DFT results

Compound; Symmetry; Functional; Energy of formation of a 5 nm nanocrystal based on surface slabs optimised with an ML potential instead of DFT [eV/atom]
orthorhombic Ca3LaGe4; Pmm2; r²SCAN, with faces that a learned potential relaxed and DFT didn't; -0.632